Calculated properties

[r2SCAN meta-GGA] scheelite-type rubidium perrhenate: distance to the next valence band = 0.00 eV
[r2SCAN+rVV10] CaPb2Br6 [R-3m, #166]: distance to the next valence band = 0.08 eV
[r2SCAN meta-GGA] SrMgO2 [Pnma, #62]: distance to the next valence band = 0.00 eV
[r2SCAN meta-GGA] RbBi(SCN)4 [P21212]: distance to the next valence band = 0.00 eV
[r2SCAN meta-GGA] Ca2TiO4 [Pnma, #62]: distance to the next valence band = 0.00 eV
[r2SCAN meta-GGA] potassium hexahydridoplatinate(IV) [Fm-3m, #225]: distance to the next valence band = 0.00 eV
[r2SCAN meta-GGA] RbMgAlS3 [Cmcm, #63]: distance to the next valence band = 0.00 eV
[r2SCAN+rVV10] C11H9F2NO2 [P-1, #2]: distance to the next valence band = 0.18 eV
[r2SCAN meta-GGA] K6PbO5 [I4mm, #107]: distance to the next valence band = 0.03 eV
[r2SCAN meta-GGA] AgCNH2S2 [I-42d]: distance to the next valence band = 0.00 eV
[r2SCAN meta-GGA] Ba4Hf3TiO12 [Amm2, #38]: distance to the next valence band = 0.00 eV
[r2SCAN meta-GGA] half-Heusler TiPtSn [F-43m, #216]: distance to the next valence band = 0.00 eV
[r2SCAN meta-GGA] perovskite LaZrO2N: distance to the next valence band = 0.00 eV
[r2SCAN+rVV10] TlPrP2Se6 [P21/c, #14]: distance to the next valence band = 0.00 eV
[r2SCAN meta-GGA] silver fluoborate [Cmcm, #63]: distance to the next valence band = 0.00 eV
[r2SCAN+rVV10] Rb3MgGe2Br9 [P-3m1, #164]: distance to the next valence band = 0.89 eV
[r2SCAN+rVV10] Rb3MgCd2Cl9 [P-3m1, #164]: distance to the next valence band = 0.00 eV
[r2SCAN meta-GGA] Ag4P2S7 [C2/c, #15]: distance to the next valence band = 0.00 eV
[r2SCAN meta-GGA] BaTeO3 [P21/m]: distance to the next valence band = 0.00 eV
[r2SCAN+rVV10] FrK2Au3Bi2 [R-3m, #166]: distance to the next valence band = 0.25 eV
[r2SCAN meta-GGA] RbP4N7 [Pnma]: distance to the next valence band = 0.00 eV
[r2SCAN+rVV10] BaSrPH [Amm2, #38]: distance to the next valence band = 0.34 eV
[r2SCAN+rVV10] Ag2SiTe3 [P21/c, #14]: distance to the next valence band = 0.00 eV
[r2SCAN meta-GGA] tungstia [P-421m, #113]: distance to the next valence band = 0.10 eV